Q: What does HSE06 on r2SCAN geometries give for an O atom (neighbours Ga at 1.86 Å (which has 3 O), Zn at 1.88 Å (4 O), In at 2.23 Å (6 O), Zn at 2.31 Å (5 O); 2.87 Å from the defect) at interstitial H (charge -1; as H on metal; nearest metals Ga at 1.6 Å, Zn at 2.4 Å, Ga at 3.3 Å, Zn at 3.4 Å and Zn at 3.5 Å) in low-density amorphous structure of InGaZnO4 at 4.75 grams per cubic centimetre (remark: such values missed their lab check; a learned potential made the glass; usually not the lowest form at this charge)?
A: The nuclear quadrupole coupling constant C_Q of ¹⁷O is 3.91 MHz and the η (EFG) is 0.37.